Simulation summary

We ran LAK on r²SCAN geometries on an O atom (bonded to 1 In, 1 Ga and 1 Zn; 3.07 Å from the defect) at interstitial H (charge -1; as H on metal; nearest metals Zn at 1.7 Å, Ga at 1.8 Å, Zn at 2.2 Å, Ga at 2.9 Å and Ga at 3.1 Å) in low-density amorphous InGaZnO4 (5.53 g/cm³) (remark: such values missed their lab check; a learned potential made the glass; usually not the lowest form at this charge) and found that its oxygen-17 quadrupolar coupling C_Q is 3.96 MHz.